Formula & Case & Theory & Remark & Result \\
\hline
(001)Ge/GeO$_2$ structure & Ge dangling bond (backed by three O) (charge +1; 4.4 Å into the amorphous GeO2 from the interface; nearest its centre are Ge at 0.0 Å, O at 1.7 Å and O at 1.7 Å) in a stack & PBEsol on HSE06 geometries & atoms' shifts narrowly missed their lab check; one small model of the interface; atoms move off their sites & initial-state Ge 2p binding-energy shift caused by the defect (one atom 0.0 Å from the defect's centre) 1.68 eV; initial-state O 1s binding-energy shift caused by the defect (mean over 2 atoms 1.7 Å from the defect's centre, the lower in value of 2 sorts there) 1.02 eV; initial-state O 1s binding-energy shift caused by the defect (one atom 1.7 Å from the defect's centre, the higher in value of 2 sorts there) 1.08 eV; initial-state O 1s binding-energy shift caused by the defect (one atom 1.9 Å from the defect's centre) 2.45 eV; initial-state O 1s binding-energy shift caused by the defect (one atom 3.1 Å from the defect's centre) 0.86 eV; initial-state Ge 2p binding-energy shift caused by the defect (one atom 3.2 Å from the defect's centre, the lower in value of 2 sorts there) 0.64 eV \\
(001)Ge/Al$_2$O$_3$ structure & Ge dangling bond (backed by three Ge) with N in place of the Ge (charge 0; 1.1 Å into the Ge from the interface; nearest its centre are N at 0.0 Å, Ge at 1.9 Å and Ge at 1.9 Å) in a stack & PBEsol on HSE06 geometries & atoms' shifts narrowly missed their lab check; one small model of the interface & initial-state Ge 2p binding-energy shift caused by the defect (one atom 3.6 Å from the defect's centre) 0.09 eV; initial-state O 1s binding-energy shift caused by the defect (one atom 3.6 Å from the defect's centre) -0.28 eV; initial-state Al 2p binding-energy shift caused by the defect (one atom 3.7 Å from the defect's centre) -0.10 eV; initial-state Ge 2p binding-energy shift caused by the defect (one atom 3.7 Å from the defect's centre, the lower in value of 2 sorts there) -0.13 eV; initial-state Ge 2p binding-energy shift caused by the defect (one atom 3.7 Å from the defect's centre, the higher in value of 2 sorts there) -0.04 eV; initial-state Ge 2p binding-energy shift caused by the defect (one atom 3.9 Å from the defect's centre) -0.01 eV \\
(001)Ge/HfO$_2$ structure & Ge dangling bond (backed by three Ge) with added Cl (charge 0; 0.2 Å into the amorphous HfO2 from the interface; nearest its centre are Cl at 1.1 Å, Ge at 1.1 Å and Ge at 3.0 Å) in a stack & PBEsol on HSE06 geometries & atoms' shifts narrowly missed their lab check; one small model of the interface; includes a wider rearrangement of the stack & initial-state Ge 2p binding-energy shift caused by the defect (one atom 1.1 Å from the defect's centre) 0.46 eV; initial-state Ge 2p binding-energy shift caused by the defect (mean over 2 atoms 3.0 Å from the defect's centre) 0.07 eV; initial-state Ge 2p binding-energy shift caused by the defect (one atom 3.1 Å from the defect's centre) 0.13 eV; initial-state O 1s binding-energy shift caused by the defect (one atom 3.7 Å from the defect's centre, the 3rd highest in value of 3 sorts there) -0.07 eV; initial-state O 1s binding-energy shift caused by the defect (one atom 3.7 Å from the defect's centre, the 2nd highest in value of 3 sorts there) 0.06 eV; initial-state O 1s binding-energy shift caused by the defect (one atom 3.7 Å from the defect's centre, the highest in value of 3 sorts there) 0.16 eV \\